DFT results

phosphorus at the [1-10] tilt Σ11 (332) symmetric coincidence-site-lattice grain boundary in FCC Cu, one solute atom per 1.20 nm² / PBEsol (remark: the same calculation in r2SCAN missed its lab check) / ΔE_seg for the most stable segregation site, bulk Cu substitutional reference (negative = attractive): -0.54 eV